Mn₂PtS₆ in C2/m; r2SCAN+rVV10; 44 component of the elastic stiffness tensor in Voigt notation 33.2 GPa; 55 component of the elastic stiffness tensor in Voigt notation 36.7 GPa; 66 component of the elastic stiffness tensor in Voigt notation 28.9 GPa; 15 component of the elastic stiffness tensor in Voigt notation 21.4 GPa; 25 component of the elastic stiffness tensor in Voigt notation 10.8 GPa; 35 component of the elastic stiffness tensor in Voigt notation 31.0 GPa
Tm₂MoO₆ in C2/c; DFT (r2SCAN); 11 component of the elastic stiffness tensor in Voigt notation 227 GPa; 12 component of the elastic stiffness tensor in Voigt notation 80.2 GPa; 13 component of the elastic stiffness tensor in Voigt notation 103 GPa; 22 component of the elastic stiffness tensor in Voigt notation 232 GPa; 23 component of the elastic stiffness tensor in Voigt notation 84.1 GPa; 33 component of the elastic stiffness tensor in Voigt notation 273 GPa